DFT results

| Crystal | Symmetry | Method | Result |
|---|---|---|---|
| lithium gold phosphide Li2AuP | F-43m | HSE06 with spin-orbit coupling | E_inv (HSE06, negative for inverted bands) -0.60 eV |
| Mg2Ga2Se4S | P-3m1 | HSE06 with spin-orbit coupling | E_inv (HSE06, negative for inverted bands) 1.40 eV; bandgap calculated using HSE06 with SOC 1.40 eV; topologically nontrivial band gap calculated with HSE06 0.00 eV |